Task: estimate the r²SCAN + spin-orbit coupling result for YAuOSe (P4/nmm).
Answer: valence spin splitting 0.00 meV, valence spin splitting coefficient α 0.00 eV Å, conduction spin splitting 0.00 meV and conduction spin splitting coefficient α 0.00 eV Å

Q: What does r²SCAN + spin-orbit coupling give for NaTlAg2Cl6 (R3)?
A: The valence spin splitting is 0.00 meV, the valence spin splitting coefficient α is 0.07 eV Å and the conduction spin splitting is 0.00 meV.